With the RPA on a reaction (on r2SCAN's orbitals), we obtain for AlNbRh$_2$ (space group P4/mmm) an energy released on reaction with solid S (RPA) of 2.09 eV per S atom.
With the RPA on a reaction (on r2SCAN's orbitals), we obtain for marcasite-type CoTe$_2$ (reaction: uptake_S) an energy released on reaction with solid S (RPA) of 0.43 eV per S atom.